First-principles data

GGA-PBEsol run on BaSrP₄O₁₂ (space group #10), +1.5% shear strain between [100] and [010] finished: E(ε) − E(0) = 0.882 meV per atom, shear stress τ = 1.830 GPa
PET-OMAD-S+D3(BJ) (machine-learned potential) run on Cs₂Pb₂Cl₃Br₃ (space group #8), -1.6% biaxial strain in the (100) plane finished: E(ε) − E(0) = 1.835 meV per atom, average of the two in-plane principal stresses (tension taken as positive) = -0.488 GPa
LDA run on Na2CO3 (space group C2/m), -1.2% biaxial strain in the (001) plane finished: E(ε) − E(0) = 1.344 meV per atom, average of the two in-plane principal stresses (tension taken as positive) = -1.708 GPa
GGA-PBE run on Ta₂O₅ (space group #65), +1.5% biaxial strain in the (001) plane finished: E(ε) − E(0) = 10.06 meV per atom, average of the two in-plane principal stresses (tension taken as positive) = 7.667 GPa
GGA-PBE run on CuPt-ordered GaAlAs2 (space group R3m), +1% biaxial strain in the (0001) plane finished: E(ε) − E(0) = 2.036 meV per atom, average of the two in-plane principal stresses (tension taken as positive) = 1.430 GPa
GFN1-xTB (tight binding) run on ordered W₀.₅Mo₀.₅S₂ (space group #187), +3% biaxial strain in the (0001) plane, other dimensions held (remark: doubtful: it relaxed to a cell whose proportions differ from the given one's by over 8%) finished: E(ε) − E(0) = 20.05 meV per atom, average of the two in-plane principal stresses (tension taken as positive) = 5.849 GPa
GFN1-xTB (tight binding) run on WMoS₂Se₂ (space group #156), -3.6% biaxial strain in the (0001) plane, other dimensions held finished: E(ε) − E(0) = 30.19 meV per atom, average of the two in-plane principal stresses (tension taken as positive) = -7.972 GPa
PET-OMat-S (machine-learned potential) run on ScNb3 (space group P2/m), -1% uniaxial strain along [100] finished: E(ε) − E(0) = 0.492 meV per atom, uniaxial tensile stress (negative in compression) = -0.841 GPa
GGA-PBE run on Hf₂ZrTiO₈ (space group #12), -2.25% biaxial strain in the (001) plane, other dimensions held (remark: doubtful) finished: E(ε) − E(0) = 20.61 meV per atom
MACE-MPA-0 (machine-learned potential) run on α-WO₃ (space group #129), -0.5% biaxial strain in the (100) plane finished: E(ε) − E(0) = 0.549 meV per atom, average of the two in-plane principal stresses (tension taken as positive) = -1.231 GPa
GGA-PBEsol run on InGaAlAs3 (space group P3m1), +5.4% shear strain between [0001] and [11-20] finished: E(ε) − E(0) = 6.891 meV per atom, shear stress τ = 1.662 GPa
PET-OMat-S (machine-learned potential) run on ordered W₀.₃₇₅Mo₀.₆₂₅N (space group #8), +1.5% uniaxial strain along [001], other dimensions held finished: E(ε) − E(0) = 4.687 meV per atom, uniaxial tensile stress (negative in compression) = 9.793 GPa
GGA-PBE run on Ca₂ZnO₃ (space group #71), +3.6% biaxial strain in the (001) plane, other dimensions held (remark: doubtful) finished: E(ε) − E(0) = 25.91 meV per atom
SevenNet-0 (machine-learned potential) run on CuPt-ordered InGaSb2 (space group R3m), -2.4% uniaxial strain along [0001] finished: E(ε) − E(0) = 2.398 meV per atom, uniaxial tensile stress (negative in compression) = -0.965 GPa
rev-vdW-DF2 run on Ge₂Si (space group #156), +3% biaxial strain in the (0001) plane finished: E(ε) − E(0) = 19.64 meV per atom, average of the two in-plane principal stresses (tension taken as positive) = 4.306 GPa
PET-MAD-S 1.6 (machine-learned potential) run on Sr₂ZrTiO₆ (space group #87), -0.5% uniaxial strain along [001] finished: E(ε) − E(0) = 0.301 meV per atom, uniaxial tensile stress (negative in compression) = -1.442 GPa
MACE-MPA-0 (machine-learned potential) run on InAl₂P₃ (space group #156), +2% uniaxial strain along [1-100], other dimensions held finished: E(ε) − E(0) = 4.066 meV per atom, uniaxial tensile stress (negative in compression) = 2.850 GPa
r²SCAN run on cubic perovskite CsCdF₃, +2% uniaxial strain along [110] finished: E(ε) − E(0) = 1.301 meV per atom, uniaxial tensile stress (negative in compression) = 1.339 GPa
rigid-ion Morse (force field) run on m-ZrO₂, -0.75% uniaxial strain along [010] finished: E(ε) − E(0) = 0.568 meV per atom, uniaxial tensile stress (negative in compression) = -1.865 GPa
PBE+D3(BJ) run on Mo₃VS₇Se (space group #8), +2.25% shear strain between [001] and [010] finished: E(ε) − E(0) = 2.189 meV per atom, shear stress τ = 1.810 GPa
PET-OMat-S (machine-learned potential) run on Ti₃Te₄ (space group #12), +1% biaxial strain in the (001) plane finished: E(ε) − E(0) = 1.413 meV per atom, average of the two in-plane principal stresses (tension taken as positive) = 0.901 GPa
PET-OMAD-S (machine-learned potential) run on Li₂TaNbO₆ (space group #146), +2.25% biaxial strain in the (11-20) plane finished: E(ε) − E(0) = 8.274 meV per atom, average of the two in-plane principal stresses (tension taken as positive) = 5.315 GPa
MACE-MPA-0 (machine-learned potential) run on Ni₃Au₃Sn₂ (space group #6), +1% biaxial strain in the (001) plane, other dimensions held finished: E(ε) − E(0) = 2.469 meV per atom, average of the two in-plane principal stresses (tension taken as positive) = 2.382 GPa
PET-OMat-S (machine-learned potential) run on NaCoZr₂F₁₁ (space group #12), +2% uniaxial strain along [010], other dimensions held finished: E(ε) − E(0) = 2.336 meV per atom, uniaxial tensile stress (negative in compression) = 2.459 GPa
PET-OMAD-S (machine-learned potential) run on InAlPSb (space group #156), +2.25% biaxial strain in the (11-20) plane finished: E(ε) − E(0) = 8.989 meV per atom, average of the two in-plane principal stresses (tension taken as positive) = 2.352 GPa
rev-vdW-DF2 run on 2H-MoTe2 (space group P63/mmc), +1.5% biaxial strain in the (0001) plane finished: E(ε) − E(0) = 4.995 meV per atom, average of the two in-plane principal stresses (tension taken as positive) = 2.141 GPa
GGA-PBEsol run on Pd6AlBi (space group P4/mmm), -1.5% uniaxial strain along [001], other dimensions held finished: E(ε) − E(0) = 2.537 meV per atom, uniaxial tensile stress (negative in compression) = -3.558 GPa
PET-OMAD-S (machine-learned potential) run on ordered Sn₀.₁₂₅Si₀.₈₇₅ (space group #160), +2% biaxial strain in the (0001) plane, other dimensions held finished: E(ε) − E(0) = 9.830 meV per atom, average of the two in-plane principal stresses (tension taken as positive) = 3.486 GPa
r²SCAN run on Li₂RhAl (space group #216), +3.6% uniaxial strain along [110] (remark: doubtful) finished: E(ε) − E(0) = 6.573 meV per atom
GGA-PBEsol run on ordered Ta₀.₅Nb₀.₅P (space group #25), +2% uniaxial strain along [010], other dimensions held finished: E(ε) − E(0) = 6.650 meV per atom, uniaxial tensile stress (negative in compression) = 6.981 GPa
CHGNet 0.3.0 (machine-learned potential) run on ordered Ca₀.₅Sr₀.₅O₂ (space group #97), -1.5% uniaxial strain along [001] finished: E(ε) − E(0) = 1.410 meV per atom, uniaxial tensile stress (negative in compression) = -2.445 GPa
PET-OMat-S (machine-learned potential) run on Zr₅AgSb₃ (space group #193), +1.6% uniaxial strain along [11-20], other dimensions held finished: E(ε) − E(0) = 3.293 meV per atom, uniaxial tensile stress (negative in compression) = 3.004 GPa